Simulation summary

1. Rh$_5$Sn$_3$ (Cmmm, no. 65), -3.6% biaxial strain in the (001) plane, other dimensions held: HLE17 density of states within about 0.2 eV of the Fermi level 0.656 states/eV per atom
2. AuCuIn$_2$O$_2$Se$_2$ (P$\bar{4}$m2, no. 115), on the lattice of AuCuBi2O2Se2: revTPSS density of states within about 0.2 eV of the Fermi level 0.313 states/eV per atom
3. NbSnPtTe6 (R3), +1% biaxial strain in the (0001) plane: HSE06 hybrid DFT (remark: doubtful) density of states within about 0.2 eV of the Fermi level 0.368 states/eV per atom
4. Zr2BiSb3 (Fmm2): DFT (PBEsol) density of states within about 0.2 eV of the Fermi level 0.228 states/eV per atom
5. V$_2$Se$_3$ (C2/m, no. 12): rVV10 (remark: doubtful: the average over energy may be far from the value at the Fermi level itself, and can even change the other way) density of states within about 0.2 eV of the Fermi level 0.471 states/eV per atom
6. ZrAu$_8$ (I4/mmm, no. 139): HSE06 hybrid DFT density of states within about 0.2 eV of the Fermi level 0.401 states/eV per atom
7. Ti$_2$ZrSiGe$_5$ (C2, no. 5): r2SCAN+SOC density of states within about 0.2 eV of the Fermi level 0.420 states/eV per atom
8. VCu$_5$ (Cmmm, no. 65): r2SCAN meta-GGA density of states within about 0.2 eV of the Fermi level 0.516 states/eV per atom, spin polarisation near the Fermi level 17.19 %, largest spin moment on one atom 2.083 μB
9. PtSn$_4$ (Ccce, no. 68), +1% uniaxial strain along [100]: LAK density of states within about 0.2 eV of the Fermi level 0.257 states/eV per atom, energy relative to the unstrained cell 0.828 meV/atom, uniaxial stress, positive in tension 1.056 GPa
10. In$_2$Se (P6$_3$/mmc, no. 194): r2SCAN meta-GGA density of states within about 0.2 eV of the Fermi level 0.305 states/eV per atom
11. TaNbPt$_3$ (P4mm, no. 99): r2SCAN+rVV10 density of states within about 0.2 eV of the Fermi level 0.501 states/eV per atom
12. In$_2$Ga$_2$BAs$_5$ (R3m, no. 160), -4.5% biaxial strain in the (0001) plane: MS0 density of states within about 0.2 eV of the Fermi level 0.032 states/eV per atom